Computed values

Within SevenNet-l3i5 (machine-learned potential), Mg2Ga2O5 in R3m (remark: without LO-TO splitting) is found to have an ω_max(Γ) of 634 1/cm. Within HSE12, Ag2AuTlTiTe4 in P-42m (remark: doubtful) is found to have a hole effective mass mh* harmonically averaged over directions of 0.444 m_e.